Calculations on ordered K0.25Na0.75CuS [C2/m] with PBEsol yield an energy of mixing from KCuS and NaCuS in the P63/mmc structure of 9.269 meV/atom.